amorphous In-Ga oxide (In:Ga = 3:1), Ga atom (with a share of the trapped electrons; neighbours O at 1.86, 1.89 and 1.90 Å; nearest metal In at 2.59 Å; 2.46 Å from the defect) at interstitial H (charge -1; as a hydroxyl; nearest metals Ga at 2.5 Å, In at 2.6 Å, In at 2.9 Å, Ga at 3.0 Å and In at 3.1 Å) / LAK ΔSCF on r2SCAN geometries (remark: not checked against measurements; a learned potential made the glass; metals trap two of the electrons, and in HSE06 such forms are almost never as stable as charge +1; without the cell's charged background, about 0.2 eV higher per unit of positive charge) / Ga 2p binding energy relative to the average for gallium in the defect-free film: -0.23 eV
amorphous ternary oxide containing gallium and zinc in a mole ratio of 2 to 1, Ga atom (neighbours O at 1.82, 1.87, 1.92 and 1.96 Å; nearest metal Ga at 3.03 Å; 2.44 Å from the defect) at an O vacancy (charge +2; the missing O was bonded to 3 Ga; nearest metals Ga at 2.0 Å, Ga at 2.2 Å, Ga at 2.4 Å, Zn at 3.1 Å and Ga at 3.1 Å) / r2SCAN ΔSCF (remark: not checked against measurements; a learned potential made the glass; without the cell's charged background, about 0.2 eV higher per unit of positive charge) / Ga 2p binding energy relative to the average for gallium in the defect-free film: 1.04 eV
amorphous InGaZnO4 of low density (5.24 g/cm³), nearest metal to an H on metal at interstitial H (charge -1) / r2SCAN ΔSCF (remark: not checked against measurements; a learned potential made the glass; without the cell's charged background, about 0.2 eV higher per unit of positive charge; most sites probably have a lower form) / mean Ga 2p core-level binding-energy shift over 10 Ga sites (relative to the Ga mean in the defect-free film): -0.16 eV / lowest shift in Ga 2p core-electron binding energy (ΔCEBE) among 10 gallium sites, measured from the gallium mean in the defect-free film: -0.61 eV / Ga 2p core-level binding energy shift relative to the Ga average in the defect-free film (maximum over 10 sites where the atom is Ga): 0.16 eV / average Ga 2p BE shift for the 5 sites with 3 O and 1 H nearest neighbors (vs. the Ga mean in the defect-free film): -0.11 eV / average Ga 2p BE shift for the 5 sites with 4 O and 1 H nearest neighbors (vs. the Ga mean in the defect-free film): -0.20 eV
amorphous ternary oxide containing gallium and zinc in a mole ratio of 1 to 2, Ga atom (with a share of the trapped electrons; neighbours O at 1.89, 1.94 and 1.97 Å; nearest metal Zn at 2.36 Å; 2.51 Å from the defect) at interstitial H (charge -1; as a hydroxyl; nearest metals Ga at 2.3 Å, Ga at 2.5 Å, Ga at 2.6 Å, Zn at 3.1 Å and Zn at 3.1 Å) / LAK ΔSCF on r2SCAN geometries (remark: not checked against measurements; a learned potential made the glass; metals trap two of the electrons, and in HSE06 such forms are almost never as stable as charge +1; without the cell's charged background, about 0.2 eV higher per unit of positive charge) / Ga 2p binding energy relative to the average for gallium in the defect-free film: -0.83 eV
amorphous Al2O3 on amorphous In3GaZn2O8, Ga atom (bonded to 3 O at 1.83 to 1.86 Å and 1 In at 2.71 Å; 1.8 Å from the defect's centre; 1.1 Å into the amorphous In3GaZn2O8 from the interface) at an O vacancy (charge 0; 0.1 Å into the amorphous In3GaZn2O8 from the interface) in a stack / HSE06 ΔSCF (remark: atoms' shifts narrowly missed their lab check; one small model of the interface; not converged with the cell's size) / Ga 2p BE shift (reference: mean peak position inside the amorphous In3GaZn2O8, defect absent): -0.67 eV
amorphous In-Ga-Zn oxide (In:Ga:Zn = 1:1:4), Ga atom (neighbours O at 1.82, 1.83 and 1.85 Å; H at 1.68 Å; nearest metal Zn at 2.91 Å; 1.68 Å from the defect) at an O vacancy holding one H (charge +1; as H on metal; the missing O was bonded to 1 Ga and 2 Zn; nearest metals Ga at 1.7 Å, Zn at 1.9 Å, Zn at 2.9 Å, Ga at 3.4 Å and Zn at 3.4 Å) / HSE06 ΔSCF on r2SCAN geometries (remark: not checked against measurements; a learned potential made the glass; without the cell's charged background, about 0.2 eV higher per unit of positive charge) / Ga 2p binding energy relative to the average for gallium in the defect-free film: 0.65 eV
monoclinic Ga2O3, F-N pair (F(O)–N(O)), charge 0, on the O site with 3 Ga at 1.84 to 1.94 Å and the O site with 4 Ga at 1.87 to 2.07 Å, atom: Ga with 5 O at 1.96 to 2.14 Å and 1 N at 1.97 Å, 2.0 Å from the defect / PBEsol ΔSCF on r2SCAN geometries (remark: such values missed their lab check, which had only other elements) / Ga 2p binding energy shift with respect to the corresponding site in the pristine bulk: -0.36 eV / Ga 2p BE shift referenced to the mean over Ga sites in the pristine host: -0.43 eV
a-InGaZnO (In:Ga:Zn = 1:3:6), Ga atom (with a share of the trapped electrons; neighbours O at 1.87, 1.91 and 1.96 Å; nearest metal In at 2.73 Å; 4.15 Å from the defect) at interstitial H (charge -1; as a hydroxyl; nearest metals Ga at 2.4 Å, Zn at 2.6 Å, In at 2.7 Å, In at 2.7 Å and Zn at 3.0 Å) / HSE06 ΔSCF on r2SCAN geometries (remark: not checked against measurements; a learned potential made the glass; metals trap two of the electrons, and in HSE06 such forms are almost never as stable as charge +1; without the cell's charged background, about 0.2 eV higher per unit of positive charge) / Ga 2p binding energy relative to the average for gallium in the defect-free film: -0.33 eV